Computed values

* cubic scandium sesquioxide (Ia-3, No. 206), (Al_Sc + V_O) complex, charge +2, on the Sc site with 6 O at 2.08 to 2.16 Å, atom: Sc with 5 O at 1.97 to 2.10 Å, 2.3 Å from the defect: r2SCAN ΔSCF (remark: such values missed their lab check, which had only other elements) core-level Sc 2p binding-energy shift (relative to the same site in the perfect crystal) 0.40 eV, core-level Sc 2p binding-energy shift (relative to the mean over Sc's sites in the perfect crystal) 0.47 eV, initial-state part of the Sc 2p shift (relative to the same site in the perfect crystal) 0.44 eV, final-state (screening) part of the Sc 2p shift (relative to the same site in the perfect crystal) -0.04 eV